Simulation summary

| Compound | Space group | Functional | Incompressibility [GPa] |
|---|---|---|---|
| Ga5 U3 | #65 | BEEF-vdW | 101 |
| Hf1 N2 W3 | #99 | HSE12 | 333 |
| TiTaW2 | Imm2 | PET-OMat-S (machine-learned potential) | 206 |
| Ta4Co5IrAl6 | Fmm2 | PET-OMat-S (machine-learned potential) | 169 |